{"formula": "hydroxylated α-cristobalite SiO₂(101) (single silanols, 4.9 OH/nm²)", "case": "band of the O-H stretch of weakly hydrogen-bonded OH bonded to Si (the lower in wavenumber of 2 such; one mode per cell) at the reacting site after the step O-SiMe3* + [AlMe2(OiPr)]2 → O-Al2Me3(OiPr)2* + SiMe4 (earlier: SiMe3(NMe2) binds at O-H and loses NMe2 as HNMe2), supercell cross-section 1.6 nm²", "xc": "r2SCAN+rVV10", "remark": "such values missed their lab check in r2SCAN+rVV10; the product may have lower forms; rough for a hydrogen-bonded group", "anharmonicity-corrected wavenumber (Morse model) [cm-1]": 3511}